Simulation summary

r2SCAN meta-GGA run on diamond-cubic germanium, substitutional Pd dopant, at the measured lattice, charge -2, atom: Ge with 1 Pd at 2.38 Å and 3 Ge at 2.43 to 2.46 Å, 2.4 Å from the defect (remark: the ground state's spin is unsure) finished: Bader charge of Ge (ground state) = 0.12 e, change in the Bader charge of Ge (from the perfect crystal) = 0.12 e
r2SCAN on r2SCAN+rVV10 geometries run on bare Si0.5Ge0.5(100), with buckled dimers (p(2×2)), surface Ge atom (bonded to 3 Si, and to Ga of the adsorbate; 0.3 Å below the adsorbate-free surface's top heavy atom) beside reacted GaMe3 (split into C2H6Ga (on Ge) and CH3 (on Si)), coverage 0.82 per nm² (remark: one random arrangement of the alloy; other products may be lower) finished: Bader charge of Ge (ground state) = -0.36 e, Bader charge of Ge (with the core hole, counting its charge) = -0.93 e